## amorphous InGaZnO4 cooled from the melt at 270 K/ps, Ga atom (bonded to 5 O at 1.84 to 2.15 Å) (the higher in coupling of 2 such), defect-free, quenched sample 3
HSE06 on r²SCAN geometries results
remark: such values missed their lab check; a learned potential made the glass; the sign means little, as η is near 1
⁷¹Ga NMR quadrupolar coupling parameter C_Q: -9.7 MHz